Calculated properties

We ran PBEsol on Ag₂Mg₂AlV₃O₁₂ [Cc, No. 9] and found that its shear modulus is 38 GPa and its Young's modulus is 104 GPa.
We ran r2SCAN on Cu₂GaS₃ [Cc, No. 9] and found that its shear modulus is 31 GPa and its Young's modulus is 83 GPa.
We ran r2SCAN+U on Rb2FeO4 [Pnma] and found that its shear modulus is 15 GPa and its Young's modulus is 38 GPa.
We ran r2SCAN+rVV10 on Ba2La14Al4O5Te2 [I4/mmm] and found that its shear modulus is 33 GPa and its Young's modulus is 85 GPa.
When Dy4O5S [P-3m1] is calculated with r2SCAN, the shear modulus is 62 GPa and the Young's modulus is 163 GPa.
When Mo₄Co₃ [P6/mmm, No. 191] is calculated with r2SCAN, the shear modulus is 94 GPa and the Young's modulus is 250 GPa.
We ran r2SCAN+rVV10 on MgZn₂O₃ [Cmc2₁, No. 36] and found that its shear modulus is 43 GPa and its Young's modulus is 118 GPa.
When Ca₃TeSe₂ [P6₃/mmc, No. 194] is calculated with r2SCAN+rVV10, the shear modulus is 33 GPa and the Young's modulus is 81 GPa.